Computed values

| formula | symmetry | theory | energy relative to the composition-weighted average of MgCN2 and ZnCN2 in their R-3m forms [meV atom⁻¹] |
|---|---|---|---|
| monoclinic ordered Mg0.5Zn0.5CN2 | P2/m | HSE06 | 0.247 |